Computed values

Compound, Symmetry, System, Method, Remark, Result
Mn2SnS6, C2/m, at 600 K, r2SCAN+rVV10, -, lattice thermal conductivity (a) 2.5 W/(m K); lattice thermal conductivity (b) 11 W/(m K); lattice thermal conductivity (c) 4.5 W/(m K)
MgZn2F6, P-31m, at 300 K, r²SCAN, -, lattice thermal conductivity 6.1 W/(m K); isotopically pure lattice thermal conductivity 6.2 W/(m K); lattice thermal conductivity in 100 nm grains 4.5 W/(m K); lattice thermal diffusivity 1.9 mm²/s; isochoric heat capacity 3.18 MJ/(m³ K); heat capacity weighted anharmonic linewidth percent of frequency 2.7
monoclinic MgNb2O6, "P2_1/c, no. 14", absolute temperature 300 K, r²SCAN, -, lattice thermal conductivity 4.9 W/(m K); isotopically pure lattice thermal conductivity 4.9 W/(m K); lattice thermal conductivity in 100 nm grains 3.7 W/(m K); lattice thermal diffusivity 1.9 mm²/s; isochoric heat capacity 2.56 MJ/(m³ K); heat capacity weighted anharmonic linewidth percent of frequency 2.6
LiNbO3-type PbZnO3, -, absolute temperature 300 K, r²SCAN, -, lattice thermal conductivity 5.5 W/(m K); isotopically pure lattice thermal conductivity 5.5 W/(m K); lattice thermal conductivity in 100 nm grains 3.5 W/(m K); lattice thermal diffusivity 2.0 mm²/s; isochoric heat capacity 2.79 MJ/(m³ K); heat capacity weighted anharmonic linewidth percent of frequency 3.0
triclinic AgSnF6, "P-1, no. 2", absolute temperature 300 K, r²SCAN, -, lattice thermal conductivity (a) 2.9 W/(m K); lattice thermal conductivity (b) 2.1 W/(m K); lattice thermal conductivity (c) 3.4 W/(m K)
Ra2PbO4, I4/mmm, at 300 K, r²SCAN, -, lattice thermal conductivity 2.7 W/(m K); isotopically pure lattice thermal conductivity 2.7 W/(m K); lattice thermal conductivity in 100 nm grains 2.0 W/(m K); lattice thermal diffusivity 1.4 mm²/s; isochoric heat capacity 1.97 MJ/(m³ K); heat capacity weighted anharmonic linewidth percent of frequency 4.9
tetragonal Cu6TiMoSe8, "P-42m, no. 111", absolute temperature 600 K, r²SCAN, -, lattice thermal conductivity 2.4 W/(m K); isotopically pure lattice thermal conductivity 2.4 W/(m K); lattice thermal conductivity in 100 nm grains 1.6 W/(m K); lattice thermal diffusivity 1.3 mm²/s; isochoric heat capacity 1.86 MJ/(m³ K); heat capacity weighted anharmonic linewidth percent of frequency 4.0
monoclinic SrMgB2O5, "P2_1/c, no. 14", absolute temperature 300 K, r²SCAN, -, lattice thermal conductivity (a) 1.8 W/(m K); lattice thermal conductivity (b) 2.6 W/(m K); lattice thermal conductivity (c) 2.4 W/(m K)
trigonal PdPtTeO6, "P-31c, no. 163", absolute temperature 300 K, r²SCAN, -, lattice thermal conductivity (a) 20 W/(m K); lattice thermal conductivity (b) 20 W/(m K); lattice thermal conductivity (c) 9.6 W/(m K)
monoclinic NiMnS4, "C2/m, no. 12", absolute temperature 300 K, r2SCAN+rVV10, "metallic, and in good metals electrons carry most of the heat; the lattice part leaves out scattering by electrons, so may be too high", lattice thermal conductivity (a) 12 W/(m K); lattice thermal conductivity (b) 61 W/(m K); lattice thermal conductivity (c) 46 W/(m K)
rhombohedral Sr3ZnNiO6, "R-3c, no. 167", absolute temperature 600 K, r2SCAN+U, -, lattice thermal conductivity 2.4 W/(m K); isotopically pure lattice thermal conductivity 2.4 W/(m K); lattice thermal conductivity in 100 nm grains 2.1 W/(m K); lattice thermal diffusivity 0.80 mm²/s; isochoric heat capacity 3.06 MJ/(m³ K); heat capacity weighted anharmonic linewidth percent of frequency 5.4
monoclinic Cs2Ga2As2O, "C2/m, no. 12", absolute temperature 300 K, r2SCAN+rVV10, -, lattice thermal conductivity (a) 3.2 W/(m K); lattice thermal conductivity (b) 3.0 W/(m K); lattice thermal conductivity (c) 1.7 W/(m K)
orthorhombic CaGeSe2, "Pmn2_1, no. 31", absolute temperature 300 K, r2SCAN+rVV10, -, lattice thermal conductivity (a) 2.1 W/(m K); lattice thermal conductivity (b) 0.83 W/(m K); lattice thermal conductivity (c) 1.9 W/(m K)
beta-CaB4O7, -, absolute temperature 600 K, r²SCAN, -, lattice thermal conductivity (a) 3.9 W/(m K); lattice thermal conductivity (b) 5.9 W/(m K); lattice thermal conductivity (c) 5.8 W/(m K)
monoclinic Mn2TiS4, "C2/m, no. 12", absolute temperature 300 K, r²SCAN, -, lattice thermal conductivity 2.7 W/(m K); isotopically pure lattice thermal conductivity 2.7 W/(m K); lattice thermal conductivity in 100 nm grains 2.1 W/(m K); lattice thermal diffusivity 1.3 mm²/s; isochoric heat capacity 2.11 MJ/(m³ K); heat capacity weighted anharmonic linewidth percent of frequency 3.6
monoclinic K3CeY2Se6, "C2/m, no. 12", absolute temperature 300 K, r2SCAN+rVV10, -, lattice thermal conductivity (a) 4.6 W/(m K); lattice thermal conductivity (b) 4.0 W/(m K); lattice thermal conductivity (c) 2.3 W/(m K)